DFT results

With r2SCAN+rVV10, we obtain for ordered Hf0.6Zr0.4S0.2Se1.8 [P3m1] an effective mass of electrons of 0.53 mₑ.

With vdW-DF, we obtain for Ca4Sr2GeO8 [I4/mmm] an effective mass of electrons of 0.47 mₑ.

With OFR2, we obtain for SnCaI4 [C2/m] an effective mass of electrons of 0.43 mₑ.

Calculations on Ca3GeN3 [R-3] with DFT (r2SCAN) yield an effective mass of electrons of 0.87 mₑ.

With DFT (r2SCAN), we obtain for ordered Na0.5K1.5S [P-4m2] an effective mass of electrons of 0.36 mₑ.

Calculations on BiAlCdTe [R3m] with DFT (r2SCAN) yield an effective mass of electrons of 0.03 mₑ.

Calculations on YHgO6I [P312] with r2SCAN+D3(BJ) yield an effective mass of electrons of 0.44 mₑ.

With rVV10, we obtain for ordered Sn0.5Si0.5O2 [P2/c] an effective mass of electrons of 0.29 mₑ.

With DFT (r2SCAN), we obtain for Ba6ZrSe6S2 [I4/mmm] an effective mass of electrons of 0.65 mₑ.

Calculations on LiTiRhSi [F-43m] with rSCAN yield an effective mass of electrons of 0.72 mₑ.

With DFT (PBEsol), we obtain for ordered GeS0.25Se0.25Te0.5 [R3m] an effective mass of electrons of 0.18 mₑ.

Calculations on Li3HF2 [Immm] with EV93 yield an effective mass of electrons of 0.89 mₑ.

With optB88-vdW, we obtain for HfSeH2 [R-3m] an effective mass of electrons of 0.49 mₑ.

With hybrid DFT (HSE06), we obtain for BAl3P3Sb [Amm2] an effective mass of electrons of 0.34 mₑ.

Calculations on Pt2ZrS2Se4 [C2/m] with r2SCAN+D3(BJ) (remark: doubtful) yield an effective mass of electrons of 0.77 mₑ.

Calculations on HfTeF2 [R3m] with DFT (r2SCAN) (remark: doubtful) yield an effective mass of electrons of 1.59 mₑ.

With hybrid DFT (HSE06), we obtain for Sn2CaSe3 [Immm] an effective mass of electrons of 0.18 mₑ.

Calculations on Cd2Pb3SeTe4 [R-3m] with DFT (r2SCAN) yield an effective mass of electrons of 0.16 mₑ.

Calculations on ordered Mg0.2Cd0.8S0.4Se0.6 [Imm2] with DFT (PBEsol) yield an effective mass of electrons of 0.11 mₑ.

Calculations on BiRh2Ti2As [P-4m2] with DFT (PBEsol) (remark: doubtful) yield an effective mass of electrons of 0.67 mₑ.

Calculations on IrRbSe2 [P-3m1] with DFT (r2SCAN) yield an effective mass of electrons of 0.38 mₑ.

Calculations on Bi2TeS3 [P1] with DFT (PBEsol) (remark: doubtful) yield an effective mass of electrons of 0.23 mₑ.

With DFT (PBEsol), we obtain for BeCd4SeTe4 [Imm2] an effective mass of electrons of 0.08 mₑ.

With WC, we obtain for RbK2TlI4 [P2/m] (remark: doubtful) an effective mass of electrons of 0.50 mₑ.

With optB88-vdW, we obtain for Pt2HfS2Se4 [Cm] an effective mass of electrons of 0.39 mₑ.

Calculations on ordered In0.5Ga0.5S0.75Se0.25 [Cm] with r2SCAN+D3(BJ) yield an effective mass of electrons of 0.19 mₑ.

With rev-vdW-DF2, we obtain for HfNa2Li2Te4 [C222] (remark: doubtful) an effective mass of electrons of 0.79 mₑ.

With DFT (r2SCAN), we obtain for Cd2Zn2S3Se [Cmm2] an effective mass of electrons of 0.16 mₑ.

Calculations on CsRbTe [P4/nmm] with PBEsol+D3(BJ)+SOC yield an effective mass of electrons of 0.27 mₑ.

Calculations on HgCd2SeTe2 [C2] with PBEsol+D3(BJ) yield an effective mass of electrons of 0.27 mₑ.

With hybrid DFT (HSE06), we obtain for ZnNiO2 [Pmmm] an effective mass of electrons of 0.26 mₑ.

With DFT (r2SCAN), we obtain for Al4BAs3Sb2 [Cm] an effective mass of electrons of 0.29 mₑ.